According to PBE0-D3(BJ), the gas-phase reaction Ir(EtCp)(chd) → Ir(CH3)(chd) + cyclo[C(CH2)CHCHCHCH] (chd: 1,3-cyclohexadiene) has an imaginary-mode wavenumber at the first-order saddle point, sign dropped of 643 cm-1, a breaking C–C bond length in the transition state of 2.312 angstrom, a breaking Ir-C bond distance at the TS of 2.534 angstrom and a d(Ir–C) at the transition state for the incipient bond of 2.69 angstrom.